Computed values

Q: What does r²SCAN give for an excess electron self-trapped as a small polaron in monoclinic Al4GeO8 (space group C2/m)?
A: The trapping energy is 0.29 eV, the level position below the CBM is 2.05 eV, the strain energy of the distorted lattice is 1.76 eV and the hopping energy barrier E_hop is 0.29 eV.